ωB97M-V//ωB97X-D3(BJ) predicts that the electron-attachment-induced fragmentation of vapor-phase GeH<sub>3</sub>Br into GeH<sub>3</sub>⁻ and neutral Br (remark: not checked against measurements) has a thermochemical threshold energy at 0 K of 1.79 eV.
r2SCAN-D4//ωB97X-D3(BJ) predicts that dissociative electron attachment to gas-phase RuF3(OH) producing RuF3⁻ and OH (remark: not checked against measurements; a ground state's spin is unsure) has a thermochemical threshold energy at 0 K of 0.46 eV.
PBE0-D3(BJ)//ωB97X-D3(BJ) predicts that the gas-phase dissociative electron attachment e⁻ + InCl3(NMe3) → InCl2(NMe3)⁻ + Cl (remark: not checked against measurements) has a thermochemical threshold energy at 0 K of 1.46 eV.
B2GP-PLYP-D3(BJ)//ωB97X-D3(BJ) predicts that the gas-phase electron-impact dissociative ionization MnI(CO)<sub>4</sub> + e⁻ → CO⁺ + MnI(CO)<sub>3</sub> + 2e⁻ (remark: not checked against measurements; a ground state's spin is unsure) has a thermochemical threshold energy at 0 K of 15.49 eV.
r2SCAN-D4//ωB97X-D3(BJ) gives the gas-phase dissociative electron attachment e⁻ + BCl(NMe2)2 → BCl(NMe2)⁻ + NMe2 (remark: not checked against measurements) a thermochemical threshold energy at 0 K of 4.01 eV.
ωB97M-V//ωB97X-D3(BJ) gives the electron-attachment-induced fragmentation of vapor-phase Ge<sub>2</sub>H<sub>6</sub> into GeH<sub>2</sub>(GeH<sub>3</sub>)⁻ and neutral H (remark: not checked against measurements) a thermochemical threshold energy at 0 K of 1.36 eV.
r2SCAN-D4//ωB97X-D3(BJ) gives the gas-phase ion-pair formation e⁻ + ZnEt(OH) → ZnEt⁺ + OH⁻ + e⁻ (remark: not checked against measurements) a thermochemical threshold energy at 0 K of 9.68 eV.
CCSD(T)//ωB97X-D3(BJ) predicts that the gas-phase ion-pair formation e⁻ + tBuSH → StBu⁺ (rearranged) + H⁻ + e⁻ (parent molecule: tert-butanethiol) (remark: not checked against measurements) has a thermochemical threshold energy at 0 K of 9.46 eV.
CCSD(T)//ωB97X-D3(BJ) gives the gas-phase dissociative electron attachment e⁻ + InH2(OMe) → InH(OMe)⁻ + H (remark: not checked against measurements) a thermochemical threshold energy at 0 K of 1.08 eV.
r2SCAN-D4//ωB97X-D3(BJ) gives the gas-phase ion-pair formation e⁻ + SiH2(SiMe3) → SiH2⁻ + SiMe3⁺ + e⁻ (remark: not checked against measurements) a thermochemical threshold energy at 0 K of 7.67 eV.
ωB97M-V//ωB97X-D3(BJ) predicts that the gas-phase dissociative ionization e⁻ + GeCl3(O2CH) → GeCl3⁺ + O2CH + 2 e⁻ (remark: not checked against measurements) has a thermochemical threshold energy at 0 K of 12.32 eV.
r2SCAN-D4//ωB97X-D3(BJ) gives the gas-phase dissociative electron attachment e⁻ + CH2FCl → CH2Cl⁻ + F (remark: not checked against measurements) a thermochemical threshold energy at 0 K of 4.07 eV.
r2SCAN-D4//ωB97X-D3(BJ) gives the gas-phase dissociative electron attachment e⁻ + BCl3(SMe2) → BCl2(SMe2)⁻ (as loosely held pieces) + Cl (remark: not checked against measurements) a thermochemical threshold energy at 0 K of 3.64 eV.
CCSD(T)//ωB97X-D3(BJ) gives dissociative ionization of gas-phase GeHCl<sub>2</sub> by electron impact to give GeHCl⁺ + Cl + 2e⁻ (remark: not checked against measurements) a thermochemical threshold energy at 0 K of 11.95 eV.
PBE0-D3(BJ)//ωB97X-D3(BJ) gives the gas-phase dissociative electron attachment e⁻ + MnH(CO)4 → Mn(CO)4 + H⁻ (remark: not checked against measurements; a ground state's spin is unsure) a thermochemical threshold energy at 0 K of 1.98 eV.
B2GP-PLYP-D3(BJ)//ωB97X-D3(BJ) predicts that the gas-phase dissociative electron attachment e⁻ + SnMeF3 → SnMeF2 + F⁻ (remark: not checked against measurements) has a thermochemical threshold energy at 0 K of 1.48 eV.
PBE0-D3(BJ)//ωB97X-D3(BJ) predicts that the gas-phase dissociative electron attachment e⁻ + Co(allyl)(CO) → Co(allyl)⁻ + CO (remark: not checked against measurements; a ground state's spin is unsure) has a thermochemical threshold energy at 0 K of 1.25 eV.
B2GP-PLYP-D3(BJ)//ωB97X-D3(BJ) gives the gas-phase dissociative ionization e⁻ + GaH(OH)2 → Ga(OH)2 + H⁺ + 2 e⁻ (remark: not checked against measurements) a thermochemical threshold energy at 0 K of 16.89 eV.
r2SCAN-D4//ωB97X-D3(BJ) gives the gas-phase dissociative ionization e⁻ + Ru(allyl)2(cod) → Ru(allyl)(cod)⁺ + allyl + 2 e⁻ (cod: 1,5-cyclooctadiene) (remark: not checked against measurements) a thermochemical threshold energy at 0 K of 8.36 eV.
r2SCAN-D4//ωB97X-D3(BJ) predicts that the gas-phase dissociative ionization e⁻ + AlH3(NEtMe2) → AlH3⁺ + NEtMe2 + 2 e⁻ (remark: not checked against measurements) has a thermochemical threshold energy at 0 K of 11.54 eV.
CCSD(T)//ωB97X-D3(BJ) predicts that dissociative electron attachment to gas-phase RhBr(CO) producing RhBr⁻ and CO (remark: not checked against measurements; spin-contaminated) has a thermochemical threshold energy at 0 K of 0.23 eV.
r2SCAN-D4//ωB97X-D3(BJ) predicts that the gas-phase dissociative ionization e⁻ + ZrEt4 → ZrEt3⁺ (rearranged) + C2H5 + 2 e⁻ (remark: not checked against measurements) has a thermochemical threshold energy at 0 K of 7.60 eV.
ωB97M-V//ωB97X-D3(BJ) gives the gas-phase dissociative ionization e⁻ + GaMe2(OSiH3) → GaMe(OSiH3)⁺ + CH3 + 2 e⁻ (remark: not checked against measurements) a thermochemical threshold energy at 0 K of 9.81 eV.
r2SCAN-D4//ωB97X-D3(BJ) gives the electron-attachment-induced fragmentation of vapor-phase RuI<sub>2</sub>(CO) into RuI(CO)⁻ and neutral I (remark: not checked against measurements) a thermochemical threshold energy at 0 K of 0.00 eV.
ωB97M-V//ωB97X-D3(BJ) predicts that the gas-phase dissociative ionization e⁻ + CoCl2(OMe2) → CoCl(OMe2) + Cl⁺ + 2 e⁻ (remark: not checked against measurements) has a thermochemical threshold energy at 0 K of 16.78 eV.
ωB97M-V//ωB97X-D3(BJ) gives the reaction CrOF<sub>3</sub>(g) + e⁻ → CrF<sub>3</sub>⁺(g) + O⁻(g) + e⁻ (remark: not checked against measurements; unsure, as CCSD(T) disagrees) a thermochemical threshold energy at 0 K of 13.38 eV.
CCSD(T)//ωB97X-D3(BJ) gives the gas-phase dissociative ionization e⁻ + GaMe2Cl → GaMe2 + Cl⁺ + 2 e⁻ (remark: not checked against measurements) a thermochemical threshold energy at 0 K of 17.63 eV.
B2GP-PLYP-D3(BJ)//ωB97X-D3(BJ) gives the WCl<sub>3</sub>(OH) + Cl⁺ + 2e⁻ channel in the electron ionization of gas-phase WCl<sub>4</sub>(OH) (remark: not checked against measurements) a thermochemical threshold energy at 0 K of 16.17 eV.
ωB97M-V//ωB97X-D3(BJ) predicts that dissociative ionization of gas-phase CHFClI by electron impact to give CFClI⁺ + H + 2e⁻ has a thermochemical threshold energy at 0 K of 11.90 eV.
ωB97M-V//ωB97X-D3(BJ) gives the gas-phase ion-pair formation e⁻ + NHMe → NMe⁺ (rearranged) + H⁻ + e⁻ (parent molecule: methylaminyl radical) (remark: not checked against measurements) a thermochemical threshold energy at 0 K of 10.37 eV.
r2SCAN-D4//ωB97X-D3(BJ) predicts that the electron-attachment-induced cleavage of vapor-phase SeO<sub>3</sub> into neutral SeO<sub>2</sub> and the atomic oxygen anion (remark: not checked against measurements) has a thermochemical threshold energy at 0 K of 0.74 eV.
CCSD(T)//ωB97X-D3(BJ) predicts that the gas-phase dissociative electron attachment e⁻ + CHCl=CHCl → CHClCCl⁻ (as loosely held pieces) + H (parent molecule: (Z)-1,2-dichloroethylene) (remark: not checked against measurements) has a thermochemical threshold energy at 0 K of 1.65 eV.